First-principles data

| crystal | space group | system | theory | remark | result |
|---|---|---|---|---|---|
| ZrP2O7 | Pnnm | Ta on Zr's site | r²SCAN with HSE06 band edges | further charges may be stable; The perfect crystal gains by a distortion that a defect or a carrier set off in another calculation, so it is probably unstable at 0 K, and these numbers are for the undistorted form | 300 K emission peak width (FWHM) for capture of a VBM hole by the 0 charge state 0.88 eV |
| CuSb6O16S2 | #2 | - | r²SCAN+rVV10 | - | exfoliation energy per unit area 34.5 meV/Å^2; energy per atom required to isolate a layer from the bulk 55 meV/atom; E_exf (unrelaxed layer) 45.0 meV/Å^2 |
| cubic Sc2O3 | Ia-3 | Al on Sc's site next to a vacancy of O | DFT-HSE06 | shallow levels aren't counted | maximum stable charge 2 e; minimum stable defect charge q -1 e |
| Al2BeSiN4 | #121 | Mg substituting for Al | r²SCAN with HSE06 band edges | further charges may be stable | number of unpaired electrons (q = 0) 1; number of unpaired electrons (q = -1) 0.00 |